Simulation summary

Crystal, Case, Functional, Remark, Result
pristine Mo(110), "Cl atom (bonded to 3 Mo of the surface; one of 3 alike) of reacted SiCl4 (split into ClSi (on Mo) and 3 × Cl (on Mo)), adsorption density 0.89 nm⁻²", RPBE ΔSCF on r2SCAN+rVV10 geometries, "its lab check passed, but had no case like this; other products may be lower", "core-level Cl 2p3/2 binding energy (from the Fermi level, calibrated to one measured line) 199.32 eV"
"HfO2 (amorphous, 6.7 surface OH per nm²)", "Cl atom (bonded to 3 F, and to O of the surface) of intact adsorbed ClF3, adsorption density 0.84 nm⁻²", HSE06 ΔSCF on r2SCAN+rVV10 geometries, "its lab check passed, but had no case like this; one small patch, and a learned potential made the glass; at best metastable, as a reacted form is lower; less sure, as electrons probably drifted into a level that the hole pulls down", "core-level Cl 2p3/2 binding energy (from the vacuum level of the adsorbate-free surface, calibrated to one measured line) 208.68 eV"
"Ru(0001)-p(2×2)-O (θ = 1/4, hcp sites)", "Cl atom (bonded to 3 Ru of the surface) of reacted MoOCl4 (split into Cl3MoO (on O and Ru) and Cl (on Ru)), adsorption density 0.99 nm⁻²", r2SCAN ΔSCF on r2SCAN+rVV10 geometries, "its lab check passed, but had no case like this; other products may be lower", "core-level Cl 2p3/2 binding energy (from the Fermi level, calibrated to one measured line) 198.41 eV"
a-SiO2 (4.1 Si-CH3/nm²), "Cl atom (bonded to Zr; Cl-Zr 2.34 Å; one of 2 alike) of intact adsorbed ZrCl4, adsorption density 0.69 nm⁻²", PBEsol ΔSCF on r2SCAN+rVV10 geometries, "its lab check passed, but had no case like this; one small patch, and a learned potential made the glass; at best metastable, as a reacted form is lower", "core-level Cl 2p3/2 binding energy (from the vacuum level of the adsorbate-free surface, calibrated to one measured line) 203.66 eV"
"InGaZnO4 (amorphous, 6.9 surface OH per nm²)", "Cl atom (bonded to In of the surface; accepting an H bond from O) of reacted HCl (split into Cl (on In) and H (on O)), adsorption density 0.86 nm⁻²", HSE06 ΔSCF on r2SCAN+rVV10 geometries, "its lab check passed, but had no case like this; one small patch, and a learned potential made the glass; the surface is metastable, as it has a lower form; other products may be lower", "core-level Cl 2p3/2 binding energy (from the vacuum level of the adsorbate-free surface, calibrated to one measured line) 203.50 eV"